DFT results

We ran HSE06 hybrid DFT on MgTi₄AlC₂ (magnesium titanium aluminum carbide) (space group P6̄m2) and found that its density of states N(E) averaged over approximately E_F ± 0.2 eV is 0.361 states/eV per atom. When the Ba-Rh-Sn compound BaRh₂Sn (space group R3̄m) (under uniaxial strain of +1.5% in the [0001] direction) is calculated with HSE06 hybrid DFT, the density of states N(E) averaged over approximately E_F ± 0.2 eV is 0.397 states/eV per atom, the Fermi-surface average of v_F is 5.920 10⁵ m/s, the strain energy is 1.507 meV per atom and the uniaxial stress (+ tensile, − compressive) is 1.151 GPa. We ran vdW-DF3-opt2 on NbPt2S3Se3 (space group Cm) and found that its density of states N(E) averaged over approximately E_F ± 0.2 eV is 0.355 states/eV per atom. We ran DFT (PBEsol) on MgSc2Cd (space group P4/mmm) and found that its density of states N(E) averaged over approximately E_F ± 0.2 eV is 1.127 states/eV per atom, its Fermi-surface average of v_F is 2.282 10⁵ m/s, its Voigt–Reuss–Hill shear modulus is 33.45 GPa, its E_VRH is 85.19 GPa, its elastic stiffness coefficient c11 is 121.3 GPa and its elastic stiffness coefficient c12 is 7.02 GPa. We ran DFT (PBEsol) on Ti6O (space group P-31m) and found that its density of states N(E) averaged over approximately E_F ± 0.2 eV is 0.750 states/eV per atom. When CaMn₂As₂ (calcium manganese arsenide) (space group P3̄m1) (+3% biaxial strain in (0001), no Poisson relaxation) is calculated with DFT-LDA (remark: not the ground state), the density of states N(E) averaged over approximately E_F ± 0.2 eV is 1.197 states/eV per atom, the spin polarisation of the electronic states near the Fermi level is -40.79 % and the maximum local spin moment is 3.878 Bohr magnetons. We ran r2SCAN meta-GGA on Co₂PtPdSi₂ (cobalt platinum palladium silicide) (space group P4mm) (under uniaxial strain of +0.75% in the [110] direction) and found that its density of states N(E) averaged over approximately E_F ± 0.2 eV is 0.687 states/eV per atom, its strain energy is 0.459 meV per atom and its uniaxial stress (+ tensile, − compressive) is 1.730 GPa. We ran r2SCAN+SOC on the Ba-Zn-Cd compound Ba₄ZnCd (space group Cmmm) ((001) in-plane biaxial strain of -3%) and found that its density of states N(E) averaged over approximately E_F ± 0.2 eV is 1.013 states/eV per atom, its strain energy is 8.305 meV per atom and its half-trace of the in-plane stress tensor (compression negative) is -1.017 GPa. When HfSnS₃Te (space group P3m1) is calculated with SCAN+rVV10, the density of states N(E) averaged over approximately E_F ± 0.2 eV is 0.259 states/eV per atom. When the Co-Ni-Cu-Al compound CoNiCuAl₃ (space group P3m1) ((112̄0) in-plane biaxial strain of -0.8%) is calculated with MS-PBEl, the density of states N(E) averaged over approximately E_F ± 0.2 eV is 0.411 states/eV per atom. We ran r2SCAN meta-GGA on Ni₂Ge (dinickel germanide) (space group P6₃/mmc) ((0001) in-plane biaxial strain of +2%) and found that its density of states N(E) averaged over approximately E_F ± 0.2 eV is 0.596 states/eV per atom, its strain energy is 12.03 meV per atom and its half-trace of the in-plane stress tensor (compression negative) is 8.116 GPa. When GaGe (gallium germanide) (space group P4/nmm) (in the SnGe lattice) is calculated with BLYP (remark: doubtful), the density of states N(E) averaged over approximately E_F ± 0.2 eV is 0.396 states/eV per atom and the Fermi-surface average of v_F is 8.768 10⁵ m/s.